First-principles data

K2Mg2SbP (P4mm) by r²SCAN+rVV10 -> hole effective mass in the ab plane 0.43 m_0, hole eff. mass (c direction) 28 m_0
C4H4BrCsN2O3 (P21/c) by r²SCAN+rVV10 -> hole effective mass perpendicular to the bc plane 9.4 m_0, m*_h,b 18 m_0, hole eff. mass (c direction) 40 m_0